Calculated properties

- CH₄ in I4̄3m, external pressure of 0.5 GPa: vdW-DF min. optical phonon freq. at Γ (imag. as negative) 262.3 cm^-1
- Hf₂ZrNi₄P₄ in I4̄2m: DFT-PBEsol min. optical phonon freq. at Γ (imag. as negative) 45.05 cm^-1
- Re₃Ge in I4/mmm: DFT-PBEsol min. optical phonon freq. at Γ (imag. as negative) -77.16 cm^-1
- KInSe2 in R-3m: SevenNet-l3i5 (machine-learned potential) min. optical phonon freq. at Γ (imag. as negative) 77.21 cm^-1
- Rh₃Ni in R3̄m: MACE-MPA-0 (machine-learned potential) min. optical phonon freq. at Γ (imag. as negative) 92.29 cm^-1
- ordered ZnSe₀.₁₂₅Te₀.₈₇₅ in Pmm2: PET-OMat-S (machine-learned potential) min. optical phonon freq. at Γ (imag. as negative) 36.11 cm^-1
- YNi₃B₂ in P6/mmm: vdW-DF2 min. optical phonon freq. at Γ (imag. as negative) 94.20 cm^-1
- CdBe2S2Se in R3m: DFT-r2SCAN min. optical phonon freq. at Γ (imag. as negative) 59.31 cm^-1
- Ta₅Sn in Cmmm: PET-MAD-S 1.6 (machine-learned potential) min. optical phonon freq. at Γ (imag. as negative) 54.75 cm^-1
- FeCoIn in I4mm: DFT-r2SCAN min. optical phonon freq. at Γ (imag. as negative) 141.5 cm^-1
- Fe₄IrCoSi₂ in P4̄m2: DFT-PBEsol min. optical phonon freq. at Γ (imag. as negative) 115.0 cm^-1
- ordered Hf₀.₇₅Zr₀.₂₅O₂ in Amm2, +3% (001) biaxial strain: DFT-PBEsol min. optical phonon freq. at Γ (imag. as negative) -70.31 cm^-1, ε∞ (isotropic average) 5.331, directionally averaged long-wavelength refractive index 2.309